First-principles data

We ran harmonic transition-state theory on rev-vdW-DF2 on conversion of the ring species cyclo[CH2CH2CH2CH2CH2CH2CH2CH]* to cyclo[CH2CH2CH2CH2CH2CH2CHCH]* with release of H* onto Ir(211) (remark: this method missed its lab check on barriers) and found that its log10 of the rate constant of the forward reaction in s⁻¹ at 200 °C is 10.6, its log10 of the rate constant of the forward reaction in s⁻¹ at 300 °C is 11.1, its log10 of the rate constant of the forward reaction in s⁻¹ at 400 °C is 11.4 and its log10 of the site-normalized backward rate constant in s⁻¹ at unit coverages, 300 °C is 2.7.
We ran harmonic transition-state theory on RPBE//rev-vdW-DF2 on the reaction Mo((CH3)3CN)2(N(CH3)2)(NH2)* → Mo((CH3)3CN)2(N(CH3)2)* + NH2* on Mo/N-terminated β-Mo2N(001) (remark: the program warned about an electronic state) and found that its log10 of the rate constant of the forward reaction in s⁻¹ at 200 °C is 4.1, its log10 of the rate constant of the forward reaction in s⁻¹ at 300 °C is 5.7, its log10 of the rate constant of the forward reaction in s⁻¹ at 400 °C is 6.9 and its log10 of the site-normalized backward rate constant in s⁻¹ at unit coverages, 300 °C is 8.7.
When the reaction NH3* + Cl* → NH2* + HCl* on the Al/Co-terminated CoAl(110) surface is calculated with harmonic transition-state theory on RPBE//rev-vdW-DF2, the log10(k_f/s⁻¹) at 200 °C, per site at unit coverages is -4.9, the log10(k_f/s⁻¹) at 300 °C, per site at unit coverages is -1.9, the log10(k_f/s⁻¹) at 400 °C, per site at unit coverages is 0.3 and the log10 of the site-normalized backward rate constant in s⁻¹ at unit coverages, 300 °C is 8.4.
When the reaction CCHCCHC* → CCHC* + CHC* on Ni(111) is calculated with harmonic transition-state theory on RPBE//rev-vdW-DF2, the log10 of the rate constant of the forward reaction in s⁻¹ at 200 °C is -2.2, the log10 of the rate constant of the forward reaction in s⁻¹ at 300 °C is 0.6, the log10 of the rate constant of the forward reaction in s⁻¹ at 400 °C is 2.6 and the log10 of the site-normalized backward rate constant in s⁻¹ at unit coverages, 300 °C is 4.1.
We ran harmonic transition-state theory on optB88-vdW//rev-vdW-DF2 on TiCl4* → TiCl3* + Cl* on N/Ti-terminated TiN(100) (remark: the same calculation in rev-vdW-DF2 missed its lab check on barriers) and found that its log10 of the rate constant of the forward reaction in s⁻¹ at 200 °C is 0.5, its log10 of the rate constant of the forward reaction in s⁻¹ at 300 °C is 2.8, its log10 of the rate constant of the forward reaction in s⁻¹ at 400 °C is 4.3, its log10 of the site-normalized backward rate constant in s⁻¹ at unit coverages, 300 °C is 9.5 and its log10 of the reaction probability per incident gas molecule at 300 °C is 0.0.
When Zn(C2H5)2F_ads + MoO2F_ads → MoO2(C2H5)F_ads + Zn(C2H5)F_ads over Mo(110) is calculated with harmonic transition-state theory on rev-vdW-DF2 (remark: this method missed its lab check on barriers; a bond is so stretched that an adsorbate may be little more than its pieces; the barrier may be far too high, as the path may not begin at the reactant's lowest pose; only an estimate, as no saddle converged), the log10(k_f/s⁻¹) at 200 °C, per site at unit coverages is 0.5, the log10(k_f/s⁻¹) at 300 °C, per site at unit coverages is 2.7 and the log10(k_f/s⁻¹) at 400 °C, per site at unit coverages is 4.3.
When scission of surface-bound Hf(NH)Cl4 into surface-bound HfCl4 and NH on the Hf/N termination of HfN(100) is calculated with harmonic transition-state theory on RPBE//rev-vdW-DF2 (remark: the program warned about an electronic state; the barrier may be too low, as DFT didn't follow the whole path), the log10 of the rate constant of the forward reaction in s⁻¹ at 200 °C is -9.9, the log10 of the rate constant of the forward reaction in s⁻¹ at 300 °C is -6.0, the log10 of the rate constant of the forward reaction in s⁻¹ at 400 °C is -3.2 and the log10 of the site-normalized backward rate constant in s⁻¹ at unit coverages, 300 °C is 3.5.
We ran harmonic transition-state theory on optB88-vdW//rev-vdW-DF2 on the reaction Ru(cyclo[CCHCHCHCHCH])(chd)* → Ru(chd)* + cyclo[CCHCHCHCHCH]* on Ru(0001) (chd: 1,3-cyclohexadiene) (remark: the same calculation in rev-vdW-DF2 missed its lab check on barriers) and found that its log10 of the rate constant of the forward reaction in s⁻¹ at 200 °C is 7.5, its log10 of the rate constant of the forward reaction in s⁻¹ at 300 °C is 8.5, its log10 of the rate constant of the forward reaction in s⁻¹ at 400 °C is 9.2 and its log10 of the site-normalized backward rate constant in s⁻¹ at unit coverages, 300 °C is 10.3.
We ran harmonic transition-state theory on rev-vdW-DF2 on the reaction NH3* + Cl* → NH2* + HCl* on Ni/Si-terminated NiSi(010) (axes b < a < c) (remark: this method missed its lab check on barriers; a lower minimum lies just before the saddle) and found that its log10(k_f/s⁻¹) at 200 °C, per site at unit coverages is 1.3, its log10(k_f/s⁻¹) at 300 °C, per site at unit coverages is 3.6 and its log10(k_f/s⁻¹) at 400 °C, per site at unit coverages is 5.3.
We ran harmonic transition-state theory on RPBE//rev-vdW-DF2 on the reaction AlHI2* → AlHI* + I* on Al/Rh-terminated RhAl(110) (remark: a bond is so stretched that an adsorbate may be little more than its pieces) and found that its log10 of the rate constant of the forward reaction in s⁻¹ at 200 °C is 11.1, its log10 of the rate constant of the forward reaction in s⁻¹ at 300 °C is 11.3, its log10 of the rate constant of the forward reaction in s⁻¹ at 400 °C is 11.4 and its log10 of the site-normalized backward rate constant in s⁻¹ at unit coverages, 300 °C is 4.8.
When scission of surface-bound CHNH2 into surface-bound NH2 and CH on the Co/Si termination of CoSi(100) is calculated with harmonic transition-state theory on RPBE//rev-vdW-DF2, the log10 of the rate constant of the forward reaction in s⁻¹ at 200 °C is -0.7, the log10 of the rate constant of the forward reaction in s⁻¹ at 300 °C is 1.8, the log10 of the rate constant of the forward reaction in s⁻¹ at 400 °C is 3.6 and the log10 of the site-normalized backward rate constant in s⁻¹ at unit coverages, 300 °C is -1.6.
We ran harmonic transition-state theory on r²SCAN+rVV10//rev-vdW-DF2 on surface decomposition of WOF* to WF* + O* on the Si termination of tetragonal-phase WSi2(112) (remark: the same calculation in rev-vdW-DF2 missed its lab check on barriers) and found that its log10 of the rate constant of the forward reaction in s⁻¹ at 200 °C is -1.7, its log10 of the rate constant of the forward reaction in s⁻¹ at 300 °C is 0.9 and its log10 of the rate constant of the forward reaction in s⁻¹ at 400 °C is 2.8.